Calculated properties

BiNbTiZr5 (space group Amm2, no. 38) by r2SCAN+SOC -> mean density of states in a window of roughly ±0.4 eV centred on EF 1.046 states/eV per atom
Pd3Sb2S2 (space group I213), neutral B interstitial, 28-atom cell by MS1 (remark: doubtful: the cells may differ in a second way, such as a distortion that only some of them made, so their differences needn't come from the stated change) -> mean density of states in a window of roughly ±0.4 eV centred on EF 0.326 states/eV per atom
Ge3Hf4Mo (space group I4/mcm, no. 140) by r²SCAN -> mean density of states in a window of roughly ±0.4 eV centred on EF 0.481 states/eV per atom
AlRu2Sc8 (space group Cm, no. 8), yttrium-on-scandium substitution (Y(Sc)) (5-fold site), 1 in 24 by HISS -> mean density of states in a window of roughly ±0.4 eV centred on EF 0.497 states/eV per atom
Hf7TiC6N2 (space group Cm), P substituting for N (site 2 of 2), 1 in 4 by r²SCAN -> mean density of states in a window of roughly ±0.4 eV centred on EF 0.142 states/eV per atom
Al3Ge2Sc3Zn (space group P31m, no. 157), tin-on-germanium substitution (Sn(Ge)), 1 in 6 by r²SCAN -> mean density of states in a window of roughly ±0.4 eV centred on EF 0.435 states/eV per atom
Al3Rh (space group P4_2/mnm, no. 136), iron-on-rhodium substitution (Fe(Rh)), 1 in 8 by PBEsol -> mean density of states in a window of roughly ±0.4 eV centred on EF 0.288 states/eV per atom
As2HfMn (space group P-3m1, no. 164), neutral carbon interstitial (C(i)), 32-atom cell by r²SCAN -> mean density of states in a window of roughly ±0.4 eV centred on EF 0.343 states/eV per atom, spin polarization near the Fermi level 3.53 %, maximum atom-resolved spin moment 4.180 μB